Simulation summary

Pd₄CuAl₃(110) slab (P4/mmm), 6.4 Å film; r2SCAN+SOC (remark: doubtful: it includes the strain energy of another functional's geometry); γ_surf 1.40 J m-2
ZnCdSe₂ (Pmn2₁); AM05; absorption edge at α = 10 μm⁻¹ 2.526 eV; index of refraction at 193 nm 2.101; imaginary refractive index (193 nm) 1.908
Sr₂HgPBi (P1̄); HSEsol; computed ε(lowest unoccupied) − ε(highest occupied) 0.197 eV
ScZrRuIn (P4mm); PET-MAD-S 1.6 (machine-learned potential); B0 80 GPa